Simulation summary

Q: What does PBEsol give for monoclinic InGaO3 (C2/m) (-3% biaxial strain in the (001) plane)?
A: The electron effective mass is 0.21 m₀.

Task: estimate the LDA result for hexagonal MoSeTe (P-6m2, #187) (remark: doubtful).
Answer: electron effective mass 0.45 m₀

Task: estimate the r2SCAN result for monoclinic GeSi2O6 (C2, #5).
Answer: electron effective mass 0.53 m₀

Q: What does PBE give for CaZn5O6 (Cm)?
A: The electron effective mass is 0.20 m₀.

Task: estimate the WC result for rhombohedral yttrium indium gallium oxide Y2InGaO6 (R3, #146).
Answer: electron effective mass 0.33 m₀

Task: estimate the LDA result for monoclinic Ge4SSe3 (Pm, #6) (+2% (001) biaxial strain).
Answer: electron effective mass 0.25 m₀

Task: estimate the r2SCAN+D3(BJ) result for cubic CsKTeCl6 (F-43m, #216) (+3% (111) biaxial strain) (remark: doubtful).
Answer: electron effective mass 0.73 m₀

Q: What does revPBE+D3(BJ) give for hexagonal Ga2SeS (P-6m2, #187) (uniaxial [1-100] strain of -2%) (remark: doubtful)?
A: The electron effective mass is 0.18 m₀.

Task: estimate the LDA result for hexagonal magnesium zinc oxide Mg2ZnO3 (P-6m2, #187) (+1% (0001) biaxial strain).
Answer: electron effective mass 0.28 m₀

Q: What does PBE give for orthorhombic gallium scandium indium nitride GaScInN3 (Imm2, #44)?
A: The electron effective mass is 0.13 m₀.

Task: estimate the r2SCAN result for Ge2Sc2S2Te3 (Cm).
Answer: electron effective mass 0.60 m₀

Q: What does LDA give for trigonal Sc2Ge2Te5 (P-3m1, #164)?
A: The electron effective mass is 0.57 m₀.

Task: estimate the r2SCAN result for monoclinic Ge2Sc2STe4 (Cm, #8) (remark: doubtful).
Answer: electron effective mass 0.83 m₀

Task: estimate the PBE result for rhombohedral Cd2SnSiO6 (R3, #146).
Answer: electron effective mass 0.20 m₀

Task: estimate the r2SCAN+rVV10 result for tetragonal Al2GaBAs4 (P-42m, #111) (+2.4% (001) biaxial strain).
Answer: electron effective mass 0.21 m₀

Q: What does PBE give for Zr2PtNiSn2 (R3m) (-3% uniaxial strain along [1-100]) (remark: doubtful)?
A: The electron effective mass is 0.96 m₀.

Q: What does PBE give for Sc2Al3BN6 (P3m1) (remark: doubtful)?
A: The electron effective mass is 2.06 m₀.

Q: What does WC give for a freestanding sheet of Hf2PtS5Se (remark: doubtful)?
A: The electron effective mass is 1.48 m₀.

Task: estimate the LDA result for orthorhombic gallium aluminum antimonide Ga2Al3Sb5 (Imm2, #44) (-0.75% (100) biaxial strain) (remark: doubtful).
Answer: electron effective mass 0.15 m₀

Task: estimate the r2SCAN result for monoclinic GeC3O8 (C2, #5).
Answer: electron effective mass 0.88 m₀

Q: What does vdW-DF-cx give for orthorhombic SnGeO4 (Pmn21, #31)?
A: The electron effective mass is 0.15 m₀.

Task: estimate the vdW-DF result for triclinic Li2BiAsF12 (P-1, #2) (uniaxial [001] strain of +0.5%) (remark: doubtful).
Answer: electron effective mass 2.05 m₀

Task: estimate the PBE+D3(BJ) result for monoclinic AgHgAsS3 (Cc, #9) (+0.5% (001) biaxial strain).
Answer: electron effective mass 0.51 m₀

Task: estimate the revTPSS result for monoclinic Zn2SSe (Cm, #8).
Answer: electron effective mass 0.15 m₀

Task: estimate the PBE+D3 result for CsCu2Br3 (Cmcm).
Answer: electron effective mass 0.33 m₀

Task: estimate the r2SCAN+rVV10 result for MnCd2S3 (I-4m2).
Answer: electron effective mass 0.26 m₀

Task: estimate the PBEsol result for monoclinic Ga2Al2GeO8 (C2/m, #12).
Answer: electron effective mass 0.32 m₀

Task: estimate the r2SCAN result for orthorhombic cesium scandium hafnium oxide CsScHf2O6 (Amm2, #38) (remark: doubtful).
Answer: electron effective mass 1.73 m₀

Task: estimate the PBE+D3(BJ) result for rhombohedral lithium titanium tungsten fluoride Li2TiWF12 (R-3m, #166) (+1.5% (0001) biaxial strain) (remark: doubtful).
Answer: electron effective mass 8.62 m₀

Q: What does PBE give for Lu2Si2O7 (C2/m)?
A: The electron effective mass is 0.46 m₀.

Task: estimate the PBE result for orthorhombic lutetium tantalum oxide Lu3TaO7 (Cmmm, #65).
Answer: electron effective mass 0.48 m₀

Q: What does PBEsol give for trigonal lanthanum aluminum phosphide LaAlP2 (P3m1, #156)?
A: The electron effective mass is 0.18 m₀.